* rutile SnO2 in P4_2/mnm, pair made of an interstitial H atom and the O vacancy, charge state +1: r2SCAN (remark: the H fills the vacancy) average partial charge from Bader analysis of 2 tin atoms 2.1 Å away from the defect center 2.47 e, net atomic charge from Bader analysis for one Sn atom 2.2 Å from the center of the defect 2.47 e, net atomic charge from Bader analysis for one O atom 2.6 Å from the center of the defect -1.26 e, average partial charge from Bader analysis of 8 oxygen atoms 2.9 Å away from the defect center -1.27 e, average partial charge from Bader analysis of 2 oxygen atoms 3.2 Å away from the defect center -1.27 e, net atomic charge from Bader analysis for one O atom 3.5 Å from the center of the defect -1.28 e